[r2SCAN+rVV10] F₈Ge₃ (space group P2₁/c): atomic volume = 13 Å³/atom
[r2SCAN0] Hf₁₅O₄₈Sr₁₆Te (space group P1): ΔE_f = -3.6 eV per atom
[r²SCAN] CaO₁₂Sn₃Ti₄ (space group Pmmn): density = 4.70 g/cm^3, cohesive energy = 5.93 eV per atom
[HSE06] Ba₃O₃₂P₈PdV₄ (space group P1): density = 3.67 g/cm^3, signed distance to the hull of all other phases (positive above) = 19 meV per atom